Simulation summary

Ti3W3Al2C4 in P3m1, #156 | PET-OMat-S (machine-learned potential) | energy of formation -0.43 eV per atom
PbSnSSe in R3m | PBEsol | energy of formation -0.49 eV per atom
KTlIn2C2 in P-6m2, #187 | PET-MAD-S 1.6 (machine-learned potential) | energy of formation 0.75 eV per atom
CoNiSi in F-43m, #216 | LDA | energy of formation -0.10 eV per atom
PdNiGeSi in Pmn21, #31 | PW91 (remark: doubtful: it includes the strain energy of another functional's geometry) | energy of formation -0.39 eV per atom
Y2InAlN4 in P2/m | PBE (remark: doubtful: it includes the strain energy of another functional's geometry) | energy of formation -0.91 eV per atom
TeMoO6 in P21/m | revTPSS (remark: doubtful: it includes the strain energy of another functional's geometry) | energy of formation -1.14 eV per atom
Cs2Ba3Sr3 in R3m, #160 | PBE | energy of formation 0.15 eV per atom
SnO2 in C2/c, #15 | PBEsol | energy of formation -1.43 eV per atom [experiment: SnO2 (rutile, P42/mnm): formation enthalpy -138.8 kcal/mol, or -2.006 eV/atom]
HfTi3Al2C2 in P3m1, #156 | PBE | energy of formation -0.72 eV per atom
Li4Fe3CoO8 in R-3m | LDA (remark: doubtful: it includes the strain energy of another functional's geometry) | energy of formation -1.80 eV per atom
HfRu2IrO8 in Pmmm, #47 | SCAN (remark: doubtful: it includes the strain energy of another functional's geometry) | energy of formation -1.75 eV per atom
ScAlO3 in R3, #146, R3 order with 62% unlike pairs | LAK (remark: doubtful: it includes the strain energy of another functional's geometry) | energy of formation -3.51 eV per atom
Ge3Si3N8 in R3, #146 | PBEsol (remark: doubtful: it includes the strain energy of another functional's geometry) | energy of formation -0.64 eV per atom
SrEuCuO4 in I4mm, #107 | MACE-MPA-0 (machine-learned potential) | energy of formation -2.11 eV per atom
GeIn3SbS7 in P3m1 | rVV10 | energy of formation -0.55 eV per atom
K4ZnP2 in C2221, #20 | PBEsol | energy of formation -0.37 eV per atom
Co8Pt4Ge5 in I4/m, #87 | PBE | energy of formation -0.12 eV per atom
GeSiO4 in P-3m1, #164 | MACE-MPA-0 (machine-learned potential) | energy of formation -2.30 eV per atom
MoNbCo6 in P4/mmm | SevenNet-l3i5 (machine-learned potential) | energy of formation -0.10 eV per atom
Pb2ZrHfO6 in Fm-3m, #225 | PBEsol | energy of formation -2.55 eV per atom
SnPtS2Se2 in P3m1, #156 | rVV10 | energy of formation -0.38 eV per atom
InCuO in P-42m, #111 | PBE (remark: doubtful: it includes the strain energy of another functional's geometry) | energy of formation -0.34 eV per atom
HfSiC2 in R3m, #160 | r2SCAN (remark: doubtful: it includes the strain energy of another functional's geometry) | energy of formation -0.13 eV per atom
Ga2SeTe2, free-standing 2D crystal | PBEsol | energy of formation -0.24 eV per atom
Cs3BiSbI9 in P3m1 | PBEsol | energy of formation -1.26 eV per atom
LiEuBi in Pnma, #62 | PBE+U | energy of formation -0.83 eV per atom
LaPt2GeGa in Pmm2, #25 | LDA (remark: doubtful: it includes the strain energy of another functional's geometry) | energy of formation -0.99 eV per atom
LuYO3 in P3m1, #156 | PBEsol (remark: doubtful) | energy of formation -3.70 eV per atom
Pb2TiSnO6 in P4/mmm, #123 | r2SCAN | energy of formation -2.07 eV per atom
Sc2TeSe in R-3m, #166 | PBEsol | energy of formation -1.44 eV per atom
Mo9PtNiCu in P4mm, #99 | PBEsol | energy of formation 0.06 eV per atom